Calculations on a C atom (in CO2; bonded to 2 O, and to O of the surface) of reacted CO2 (inserted into a surface Si-O bond) on dehydrated a-SiO2 (strained, exposed Si sites, 1.4 free OH nm⁻²) (0.69 nm⁻² coverage) with r2SCAN ΔSCF on r2SCAN+rVV10 geometries (remark: not checked against measurements; one small patch, and a learned potential made the glass; the surface is metastable, as it has a lower form; other products may be lower; less sure, as electrons probably drifted into a level that the hole pulls down) yield a core-level C 1s binding-energy shift (relative to C bonded to 2 O in gaseous CO2) of -1.23 eV and a final-state (screening) part of the C 1s shift (relative to C bonded to 2 O in gaseous CO2) of -1.99 eV.